Computed values

Task: estimate the GW (G0W0 from PBE) result for GaScO₃ in R3m, #160.
Answer: calculated direct band gap 3.412 eV

Q: What does HSE06@PBE give for α-quartz GeO₂ (+1.2% isotropic strain within the (0001) plane)?
A: The calculated direct band gap is 5.114 eV.
Measurements on unstrained GeO2 (hexagonal, quartz type, P3121) find a band gap of 6.6 eV.

Q: What does HSE06@PBE give for wurtzite CdS in P6₃mc, #186 (pressure: 2 GPa)?
A: The calculated direct band gap is 2.088 eV.
Measurements on CdS (greenockite, P63mc) at ambient pressure find a band gap of 2.4 eV.

Q: What does MS2 give for In₄B₃P₇ in Cm, #8?
A: The calculated direct band gap is 0.546 eV.

Task: estimate the GGA-PBEsol result for Zn₂SSe in Pmn2₁, #31.
Answer: calculated direct band gap 1.519 eV

Q: What does HSE06@PBE give for Si₂GeO₆ in C2, #5?
A: The calculated direct band gap is 6.962 eV.

Task: estimate the GGA-PBE result for K₂MgO₂ in Immm, #71 (lattice fixed to that of K₂PdO₂).
Answer: calculated direct band gap 1.089 eV

Task: estimate the GGA-PBE result for SnCO₄ in I4̄, #82 ((001) in-plane biaxial strain of +2.4%, no out-of-plane cell relaxation).
Answer: calculated direct band gap 3.195 eV